{"compound": "hafnia", "space_group": "Pca2_1, No. 29", "system": "polar o-phase (b < c < a setting), (110)[001] shear, remaining stresses relaxed", "method": "r²SCAN", "shear modulus G at small strain [GPa]": 99}
{"compound": "WC", "space_group": "P-6m2", "system": "WC-type structure, in shear on (11-22) along [-1-123], other stresses relaxed", "method": "r²SCAN", "shear modulus G at small strain [GPa]": 332}
{"compound": "indium(III) arsenide", "space_group": "F-43m, No. 216", "system": "fully relaxed (110)[1-10] shear deformation", "method": "r²SCAN", "shear modulus G at small strain [GPa]": 18.7}
{"compound": "platinum dialuminide", "space_group": "Fm-3m, No. 225", "system": "fluorite structure, (110)[1-10] shear, other stress components relaxed", "method": "r²SCAN", "shear modulus G at small strain [GPa]": 36}